Computed values

According to SG4, a slab cut parallel to the (100) plane of YZnSn₂ (~9 Å thick, outermost Sn replaced by In) has a N(E) within ~0.2 eV of EF of 0.555 states/eV per atom.
According to HSE, the (10-11) surface of HfCo6Si6 [P6/mmm] (3.7 Å film) has a N(E) within ~0.2 eV of EF of 0.383 states/eV per atom.
At the LDA (VWN) level, a slab cut parallel to the (001) plane of TiPSe (about 12 Å thick, orientation given in the ordered crystal's axes, with sulfur in place of the outermost selenium) shows a N(E) within ~0.2 eV of EF of 0.466 states/eV per atom.
According to rVV10, ZrMoS₂Te₂ [No. 8] has a N(E) within ~0.2 eV of EF of 0.757 states/eV per atom, a G_Hill of 17.79 GPa, a VRH-averaged elastic modulus E of 46.59 GPa and a Poisson's ratio (Voigt–Reuss–Hill average) of 0.310.
At the GGA-PBEsol level, an IrCo(112̄0) slab [No. 187] (6.6 Å thick) shows a N(E) within ~0.2 eV of EF of 1.540 states/eV per atom, a spin polarization near the Fermi level of -25.66 % and a largest on-site spin moment of 1.792 μB.
According to GGA-PBEsol, an AgCu₄(001) slab [No. 129] (17.1 Å thick) has a N(E) within ~0.2 eV of EF of 0.301 states/eV per atom.
At the GGA-PBEsol level, an Au₃GeSb(010) slab [No. 2] (6.2 Å thick) shows a N(E) within ~0.2 eV of EF of 0.408 states/eV per atom.
At the r²SCAN+D3(BJ)-ATM level, a BaGa₂Ge₂(100) slab [No. 139] (4.5 Å thick) shows a N(E) within ~0.2 eV of EF of 0.224 states/eV per atom.
At the AM05 level, a Ruddlesden-Popper Sr₃Fe₂O₆(101) slab (7.5 Å thick) (remark: not the ground state) shows a N(E) within ~0.2 eV of EF of 0.326 states/eV per atom, a spin polarization near the Fermi level of -70.58 % and a largest on-site spin moment of 3.753 μB.
According to GGA-PBEsol, a CoGa₂(100) slab [No. 139] (7.9 Å thick) has a N(E) within ~0.2 eV of EF of 0.695 states/eV per atom.
At the GGA-PBEsol level, a BaNi₃(112̄0) slab [No. 194] (10.2 Å thick) shows a N(E) within ~0.2 eV of EF of 1.300 states/eV per atom.
According to GGA-PBEsol, a CaNi₂SiAs(100) slab [No. 107] (6.0 Å thick) has a N(E) within ~0.2 eV of EF of 0.669 states/eV per atom.